Simulation summary

We ran r²SCAN on Ti3MoGa (C2/m) and found that its formation energy is -0.27 eV atom⁻¹. We ran r²SCAN+rVV10 on Sr2BiGeSe5 (Cmc21) and found that its formation energy is -1.25 eV atom⁻¹. When Ag2As3Se6 (C2/m) is calculated with r²SCAN, the formation energy is -0.08 eV atom⁻¹. When LiYb2Pt2 (Immm) is calculated with r²SCAN, the formation energy is -1.01 eV atom⁻¹. We ran r²SCAN+rVV10 on K3CeU3Se8 (R-3m) and found that its formation energy is -1.72 eV atom⁻¹. We ran r²SCAN+U on NaV3(PO4)3 (Ima2) and found that its formation energy is -2.57 eV atom⁻¹. When double perovskite Sr2YOsO6 is calculated with r²SCAN, the formation energy is -2.75 eV atom⁻¹. We ran r²SCAN+rVV10 on KAgHoCl5 (C2/c) and found that its formation energy is -2.08 eV atom⁻¹. When ZnMnSnO4 (P4122) is calculated with r²SCAN+U, the formation energy is -1.90 eV atom⁻¹. We ran r²SCAN on Y3AgGa (Cmcm) and found that its formation energy is -0.40 eV atom⁻¹. When BaIrCuGa (R3m) is calculated with r²SCAN, the formation energy is -0.38 eV atom⁻¹. We ran r²SCAN on Hf3FeGa3 (C2/m) and found that its formation energy is -0.47 eV atom⁻¹. We ran r²SCAN+rVV10 on Na2ScPuSe4 (P2/m) and found that its formation energy is -1.79 eV atom⁻¹. When Mo2P4O15 (P21/c) is calculated with r²SCAN+U, the formation energy is -2.28 eV atom⁻¹. We ran r²SCAN on Hf2ZrNbN4 (P2/m) and found that its formation energy is -1.73 eV atom⁻¹. We ran r²SCAN+rVV10 on Ba4CaCl10 (R-3m) and found that its formation energy is -2.95 eV atom⁻¹. When C4H6FN3Zn (I-42d) is calculated with r²SCAN+rVV10, the formation energy is -0.39 eV atom⁻¹. When CsMnCrF6 (P312) is calculated with r²SCAN+U, the formation energy is -3.05 eV atom⁻¹. When BaAu2 (I41/amd) is calculated with r²SCAN, the formation energy is -0.80 eV atom⁻¹. When CaLa2Pt (Cmcm) is calculated with r²SCAN, the formation energy is -0.61 eV atom⁻¹. We ran r²SCAN+U on KV3Si2O9 (P63/mmc) and found that its formation energy is -2.75 eV atom⁻¹. We ran r²SCAN+rVV10 on C12H12N2O6 (P-1) and found that its formation energy is -0.44 eV atom⁻¹. When PdGe4 (Ccce) is calculated with r²SCAN, the formation energy is 0.07 eV atom⁻¹. We ran r²SCAN on HfGeS (I4/mmm) and found that its formation energy is -1.10 eV atom⁻¹.